Calculated properties

InAl3As4 in P-43m, Br on As's site, an ordered alloy by r²SCAN -> Bader charge of the Br atom (defect charge +2) -0.82 e, Bader charge of the Br atom (defect charge 0) -0.89 e